Simulation summary

* gas-phase dissociative electron attachment e⁻ + TiMeF3 → TiF3⁻ + CH3: B2GP-PLYP-D3(BJ)//ωB97X-D3(BJ) (remark: not checked against measurements) thermochemical threshold at 0 K 1.51 eV
* gas-phase dissociative ionization e⁻ + Ir(Me-amd)(CO) → Ir(CO) + Me-amd⁺ (rearranged) + 2 e⁻, Me-amd: N,N'-dimethylacetamidinato: PBE0-D3(BJ)//ωB97X-D3(BJ) (remark: not checked against measurements) thermochemical threshold at 0 K 11.70 eV
* amorphous SiO2 with 4.1 OH per nm², reaction [C2H3O2]* + HfCp(OMe)3 → OMe* + [C2H3O2]Hf(C5H5)(OMe)2 (HfCp(OMe)3 = (cyclopentadienyl)trimethoxohafnium) at a full inhibitor layer of acetic acid (bound by AcOH + OH* → C2H3O2* + H2O; 3.4 per nm²), less one molecule per cell,, 1.45 nm² cell, gas at 10 Pa: transition-state theory on r2SCAN+rVV10 (remark: not checked against measurements; one patch of a glass that a learned potential made; the slab has a lower form; with estimated vibrations) lg(r_net / s⁻¹) per site, competing pathways excluded, T = 150 °C -5.0, lg(r_net / s⁻¹) per site, competing pathways excluded, T = 250 °C -5.0, lg(r_net / s⁻¹) per site, competing pathways excluded, T = 350 °C -5.0
* a-In–Ga–Zn–O with cation ratio In:Ga:Zn = 1:2:1, 13 O atoms (those within 4 Å of the defect) at an O vacancy (charge +2; the missing O was bonded to 1 In and 2 Ga; nearest metals In at 1.8 Å, Ga at 2.1 Å, Ga at 2.9 Å, Zn at 3.2 Å and Ga at 3.3 Å): DFT (r2SCAN) (remark: not checked against measurements; a learned potential made the glass; without the cell's charged background, about 0.2 eV higher per unit of positive charge) site-averaged initial-state O 1s CLBE shift relative to the same sites without the defect 0.27 eV
* a-In–Ga–Zn–O with cation ratio In:Ga:Zn = 2:2:1, O atom (bonded to 1 In, 1 Ga and 1 Zn at 1.80 to 2.05 Å), defect-free quenched configuration #3: LAK on r2SCAN geometries (remark: such values missed their lab check; a learned potential made the glass) NQCC C_Q for ¹⁷O 5.12 MHz
* gas-phase electron-impact dissociative ionization CuO2 + e⁻ → O⁺ + CuO + 2e⁻: r2SCAN-D4//ωB97X-D3(BJ) (remark: not checked against measurements; the double hybrid and the other functionals disagree; a ground state's spin is unsure) thermochemical threshold at 0 K 17.03 eV
* vacancy on an O site in a stack of m-HfO2(010) with TiN(001) electrodes on both sides, in m-HfO2, 7.2 Å from the outermost atomic plane of the electrode at interface 2, coordinated by 3 Hf, 9.4×10¹³ cm⁻²: hybrid DFT (HSE06) (remark: one site in one model) charge state at the electrode Fermi level 0.00 e, change in the electrode's Bader electron count caused by the defect 0.00, shortest distance between Hf atoms across the vacancy 3.27 Å
* exchange reaction Al(CH3)3(g) + Si2H6(g) → AlH(CH3)2(g) + CH3SiH2SiH3(g): transition-state theory with Eckart tunneling on PBE0-D3(BJ)//ωB97X-D3(BJ) (remark: not checked against measurements) log10 of the high-pressure-limit rate constant (cm³ molecule⁻¹ s⁻¹) at 100 °C -25.5, log10 of the high-pressure-limit rate constant (cm³ molecule⁻¹ s⁻¹) at 200 °C -23.2, log10 of the high-pressure-limit rate constant (cm³ molecule⁻¹ s⁻¹) at 300 °C -21.7, log10 of the high-pressure-limit rate constant (cm³ molecule⁻¹ s⁻¹) at 400 °C -20.6
* substitutional N at the O site in amorphous InGaZnO4, oxygen position formerly bound to one gallium (1.83 Å) and two zinc atoms (1.93, 1.96 Å): hybrid DFT (HSE06) (remark: a learned potential made the glass; not checked against measurements, and a related check on crystals missed; a single hole may be bound too weakly; one site in one model; includes a lasting rearrangement of the glass) transition level ε(+1/0) measured down from the CBM 1.44 eV, transition level ε(+1/0) measured from the VBM 1.14 eV
* the gas-phase ion-pair formation e⁻ + PH2(CF3) → PH2⁻ + CF3⁺ + e⁻: r2SCAN-D4//ωB97X-D3(BJ) (remark: not checked against measurements) thermochemical threshold at 0 K 10.81 eV
* gas-phase protolysis Ni(acac)2 + N2H4 → Ni(NH2NH)(acac) + Hacac, Hacac: acetylacetone (enol), acac: acetylacetonate: ωB97X-D3(BJ) (remark: a ground state's spin is unsure) length of the reacting Ni–O bond in the first reactant 1.93 Å, Mayer bond order of the reacting Ni-O bond in the first reactant 1.03, Hirshfeld charge of Ni in the first reactant 0.42 e
* gas-phase reaction AlMe2(vinyl) → AlHMe2 + C2H2: ωB97M(2)//PBE0-D3(BJ) (remark: not checked against measurements) single-step barrier height in enthalpy at 298 K 195.0 kJ/mol
* Mo_6/CH3–Si(111) (one CH3 on each top-layer Si atom), most stable cluster geometry obtained, surface reaction not included: rev-vdW-DF2 (remark: the same calculation in r2SCAN+rVV10 missed its lab check; rests on an intact structure that is metastable against reacting with the surface) formation energy per atom relative to the bulk metal 3.02 eV, E_bind per atom, free-atom reference (positive = stable) 3.74 eV, binding energy relative to separate adsorbed clusters of 4 and 2 atoms (positive if bound) 5.36 eV, binding energy relative to separate adsorbed clusters of 3 and 3 atoms (positive if bound) 7.17 eV
* a-In–Ga–Zn–O with cation ratio In:Ga:Zn = 3:1:2, nearest metal to an H on metal at interstitial H (charge -1): HSE06 on r2SCAN geometries (remark: such values missed their lab check; a learned potential made the glass; some sites aren't minima in HSE06; some sites include a lasting rearrangement of the glass; most sites probably have a lower form) mean absolute ⁶⁷Zn quadrupolar coupling constant C_Q over 10 sites where that atom is Zn 14.4 MHz, minimum absolute nuclear quadrupole coupling constant C_Q of zinc-67 among 10 sites where that atom is zinc 10.6 MHz, greatest magnitude of C_Q = e²qQ/h for ⁶⁷Zn among 10 sites where the species is Zn 25.3 MHz, 1σ spread in the magnitude of C_Q(⁶⁷Zn) across 10 Zn sites 4.4 MHz, size of the quadrupole coupling C_Q of ⁶⁷Zn (mean over the 4 sites where it's bonded to 3 O and 1 H) 13.4 MHz, size of the quadrupole coupling C_Q of ⁶⁷Zn (mean over the 6 sites where it's bonded to 4 O and 1 H) 15.1 MHz
* near-interface Sn_Ga plus H in an a-SiO2/a-InGaZnO4 stack, z = 0.2 Å into amorphous InGaZnO4, with z = 0 at interface 1: HISS (remark: one site in one model; one charge is only metastable; the glass itself may hold the carrier; the same calculation in HSE06 missed its lab check) (+2/0) charge transition level above the a-InGaZnO4 VBM 3.97 eV
* atomic Cl adsorbed on bare rutile GeO2(110), coverage 0.93 per nm²: HSE06-D3//r2SCAN+rVV10 (remark: not checked against measurements; depends on the slab's thickness) adsorption energy, negative when adsorption is favourable -0.98 eV, E_ads (vs. ½ Cl2) 0.33 eV
* a-In–Ga–Zn–O with cation ratio In:Ga:Zn = 4:1:1, O atom (neighbours In at 2.13 Å (which has 5 O), In at 2.17 Å (6 O), In at 2.19 Å (5 O), In at 2.19 Å (6 O); 2.37 Å from the defect) at an O vacancy holding one H (charge +1; as H on metal; the missing O was bonded to 4 In; nearest metals In at 2.0 Å, In at 2.3 Å, In at 2.6 Å, In at 2.6 Å and In at 3.5 Å): DFT (r2SCAN) (remark: not checked against measurements; a learned potential made the glass; without the cell's charged background, about 0.2 eV higher per unit of positive charge; with the core hole its sign may differ) initial-state ΔBE(O 1s) vs. the O mean in the defect-free film 0.57 eV, O 1s BE shift (initial state only, same atom, defective minus pristine) 0.70 eV
* gaseous AsOCl2, name: dichlorooxoarsenic: CCSD(T)//ωB97X-D3(BJ) (remark: not checked against measurements) first vertical ionization energy 10.54 eV, AIE 9.41 eV, EA_vert 3.66 eV, adiabatic electron affinity (AEA) 4.27 eV, anion vertical electron detachment energy (VEDE) 4.68 eV
* freestanding (001)-oriented monoclinic HfO2 (P21/c) thin film with a thickness of 6 cation layers, with 2 adsorbed NH3 per face in a 26 Å² surface unit cell: r2SCAN+rVV10 (remark: not checked against measurements; sensitive to the arrangement of H; the k-mesh can miss a band edge) bulk-referenced electron affinity (average of the two surfaces) 0.00 eV
* amorphous In-Zn-O with In:Zn = 1:3, Zn atom (bonded to 4 O at 1.89 to 2.04 Å) (the higher in coupling of 2 such), defect-free quenched configuration #3: r2SCAN with semicore states (remark: such values missed their lab check; a learned potential made the glass) C_Q (e²qQ/h) of ⁶⁷Zn -18.5 MHz
* gas-phase reaction Al(C2H5)2(hfac) → Al(C2H5)(hfac) + C2H5, hfac: hexafluoroacetylacetonate: a collision-limit estimate on r2SCAN-D4//PBE0-D3(BJ) with Lindemann falloff (remark: not checked against measurements) log₁₀ kub (s⁻¹), upper bound at T = 300 °C and p(N2) = 100 Pa 0.9
* polar orthorhombic (Pca21) HfO2 with Zr on 50% of the cation sites, with the dopants filling adjacent cation planes in turn, normal to the polar phase's c axis, stress-free, Hf16Zr16O64 cell, uniform polarization reversal through the tetragonal structure: DFT (r2SCAN) (remark: the same calculation in r2SCAN+rVV10 missed its lab check; real films switch at far lower fields) theoretical intrinsic coercivity from the steepest slope of the polarization-reversal path, forward 14.0 MV/cm, intrinsic coercive field for backward switching, from the steepest slope of the energy path 14.1 MV/cm
* Si3N4, recoiling N atom, β-Si3N4 structure, off the threefold axes, bonded to 3 Si, 182-atom cell at 0 K, kicked about 3° off [10-10], 74° from pointing at a bonded neighbour, on a line that passes 0.2 Å from the N atom 4.2 Å ahead, one trajectory after a recoil of 20.6 eV: RPBE on r2SCAN geometries (remark: not checked against measurements) excess potential energy ΔE_pot over the pristine lattice at the trajectory's highest-energy snapshot 16.50 eV
* Co(tmeda) adsorbed on Si-terminated CoSi2(111) precovered with 2.7 Co per nm², 1.12 nm² cell, tmeda: tetramethylethylenediamine: rev-vdW-DF2 (remark: this method missed its lab check on clean surfaces) formation energy ΔEf with respect to solid cobalt and gaseous CH4, NH3 and H2 3.48 eV, adsorption energy difference from the bare surface (positive if weaker) -0.25 eV
* 4H-SiC, Sb_C, 4H, on C(h), q = 0, 2S = 1, n_def = 1 × 10^20 cm^-3: HSE06 (partly with r2SCAN force constants) + T-matrix and Boltzmann transport (remark: the same calculation in r2SCAN missed its lab check; leaves out scattering by the defect's spin or reorientation; from a small supercell, whose images affect the defect strongly) avg. phonon-defect scattering rate (ΔM only, f = 2 THz) 1.4 ns⁻¹, avg. phonon-defect scattering rate (ΔM only, f = 3 THz) 12 ns⁻¹, avg. phonon-defect scattering rate (ΔM only, f = 4 THz) 87 ns⁻¹, avg. phonon-defect scattering rate (ΔM only, f = 6 THz) 290 ns⁻¹, avg. phonon-defect scattering rate (ΔM only, f = 8 THz) 78 ns⁻¹, avg. phonon-defect scattering rate (ΔM only, f = 12 THz) 75 ns⁻¹
* S at the coincidence interface of Rh(111) with Ta-terminated WC-type TaN(0001), substituting on the most compressed Rh site, one solute atom per 1.00 nm², matched at 16:13 surface cells, rotated by 13.9°, TaN strained by 1.5% and 1.5%: DFT (r2SCAN) (remark: not checked against measurements; an idealized interface, with no sites tried inside the TaN) segregation energy relative to a substitutional site in bulk Rh (negative = favorable segregation) -0.36 eV
* aqueous conversion of [Co(C3H4N2)(H2O)5]²⁺ (octahedral, quartet, ligand bound by 1 ring N, protonated at ring N) to [Co(C3H4N2)(H2O)4]²⁺ (trigonal bipyramidal, quartet, ligand bound by 1 ring N, protonated at ring N), balanced by liquid water; ligand, in any protonation state: pyrazole: PBE0-D3(BJ)/SMD//B3LYP-D4 with no outer waters (remark: not checked against measurements) standard Gibbs energy change at 25 °C 22.0 kJ/mol
* vacant O site near the junction of Al2O3 with the (001) surface of Ge, interface 1: Al2O3/top Ge(001) face, depth into amorphous Al2O3: 1.4 Å, site coordination: 1 Al + 1 Ge: DFT (r2SCAN) (remark: one site in one model; shallow levels aren't counted; includes a wider rearrangement of the stack) charge state stable for all Fermi levels in the Ge band gap 0.00 e
* gaseous CrO2(OiPr)2: PBE0-D3(BJ) min. d(Cr-O) (central atom–ligand) 1.553 Å, r_max(Cr–O), central atom to ligand 1.726 Å, IAO atomic charge at the Cr centre 1.50 e, Bader charge of the central Cr atom 2.19 e
* Li2RhAl in F-43m, structure optimized with r2SCAN: LAK + Boltzmann transport with a constant mean free path (remark: the same calculation in r2SCAN missed its lab check; the mean Hall coefficient's sign depends on the scattering that is assumed) initial slope dρ_H/dB of the ordinary Hall resistivity at 295 K (negative if electron-like) -0.210 ×10⁻¹⁰ m³/C
* single As-for-Ru substitution in the uppermost atomic plane of Ru(10-10): rev-vdW-DF2 (remark: this method missed its lab check on pure metals) E_form(As_Ru) with respect to AsH3(g) − 3/2 H2(g) and solid Ru -2.62 eV, impurity segregation energy, E(this site) − E(same site type 4.6 Å deep) -2.71 eV
* elementary step CH2CNHCH* + * → CH2CNHC* + H* on Rh(111): harmonic transition-state theory on r2SCAN+rVV10//rev-vdW-DF2 (remark: the same calculation in rev-vdW-DF2 missed its lab check on barriers; the slab's lower magnetic state isn't used) log10 of the forward rate constant in s⁻¹ at 200 °C 7.7, log10 of the forward rate constant in s⁻¹ at 300 °C 8.7, log10 of the forward rate constant in s⁻¹ at 400 °C 9.4, log10 of the reverse rate coefficient in s⁻¹ per surface site at 300 °C, for unit coverages of the reacting species 7.1